First-principles data

CaLaNi17 [R3m] / r²SCAN / Vzz(Ca) 1.17 ×10²¹ V/m² / η of the EFG at Ca 0.00 / modulus of the calcium nuclear quadrupole coupling e²Qq/h 1.16 MHz / highest Ca NQR frequency 0.248 MHz / Vzz(La) 4.25 ×10²¹ V/m² / η of the EFG at La 0.00
Cs3RbTl2I6 [C2/m] / r²SCAN+rVV10 / Vzz(Rb) 1.37 ×10²¹ V/m² / η of the EFG at Rb 0.09 / modulus of the rubidium nuclear quadrupole coupling e²Qq/h 4.41 MHz / highest Rb NQR frequency 2.21 MHz / Vzz(Tl) 1.62 ×10²¹ V/m² / η of the EFG at Tl 0.10
ZrMoSb4 [Cm] / r²SCAN / Vzz(Zr) -3.66 ×10²¹ V/m² / η of the EFG at Zr 0.54 / modulus of the zirconium nuclear quadrupole coupling e²Qq/h 15.6 MHz / highest Zr NQR frequency 4.44 MHz / Vzz(Mo) -8.11 ×10²¹ V/m² / η of the EFG at Mo 0.60
Sr2YFeO5 [Cmc21] / r²SCAN+U / Vzz(Y) -8.80 ×10²¹ V/m² / η of the EFG at Y 0.57 / Vzz(Fe) 3.23 ×10²¹ V/m² / η of the EFG at Fe 0.00
Y3CoC4 [P-1] / r²SCAN / Vzz(Co) -4.01 ×10²¹ V/m² / η of the EFG at Co 0.54 / modulus of the cobalt nuclear quadrupole coupling e²Qq/h 40.7 MHz / highest Co NQR frequency 8.46 MHz
Eu(SH)Br [P63mc] / r²SCAN+rVV10 / Vzz(Eu) 10.0 ×10²¹ V/m² / η of the EFG at Eu 0.00 / modulus of the europium nuclear quadrupole coupling e²Qq/h 219 MHz / highest Eu NQR frequency 65.6 MHz / Vzz(H) 2.25 ×10²¹ V/m² / η of the EFG at H 0.00
Rb5OBr [C2/c] / r²SCAN+rVV10 / Vzz(O) 1.54 ×10²¹ V/m² / η of the EFG at O 0.47 / modulus of the oxygen nuclear quadrupole coupling e²Qq/h 0.951 MHz / highest O NQR frequency 0.274 MHz / Vzz(Br) 2.28 ×10²¹ V/m² / η of the EFG at Br 0.54
ScZr2Pd [I4/mmm] / r²SCAN / Vzz(Sc) 1.25 ×10²¹ V/m² / η of the EFG at Sc 0.00 / modulus of the scandium nuclear quadrupole coupling e²Qq/h 6.63 MHz / highest Sc NQR frequency 1.42 MHz / Vzz(Pd) -5.02 ×10²¹ V/m² / η of the EFG at Pd 0.00